First-principles data

Formula & Space group & System & Functional & Remark & Total-energy difference E − E(ordered C2) [meV per atom] \\
\hline
Hf2ZrCN2 & C2/m, no. 12 & C2/m-type ordering & PW91 & doubtful: it includes the strain energy of another functional's geometry & -0.878 \\